{"compound": "CoNi intermetallic", "space_group": "Imma, no. 74", "method": "LDA", "net magnetic moment [μB/atom]": 1.2, "experimental value": "Co0.5Ni0.5 (alloy, fcc, Fm-3m): saturation moment per atom = 1.173 μB (298 K)"}